| crystal | system | functional | remark | mean length of the stretching bonds [Å] | Cartesian force constant between the bond's two atoms (along the bond) [eV/Å²] | hydrogen-bond length from H to O [Å] |
|---|---|---|---|---|---|---|
| α-cristobalite SiO2(101) with 4.9 single silanols per nm² | band of the O-H stretch of weakly hydrogen-bonded OH bonded to Hf and Si (one mode per cell) at the reacting site after the step O-HfCl3* + iPrOH → O-HfCl2(OiPr)* + HCl (earlier: HfCl4 binds at O-H and loses Cl as HCl), 1.6 nm² cell | r2SCAN+rVV10 | the product may have lower forms | 0.975 | 44.2 | 2.23 |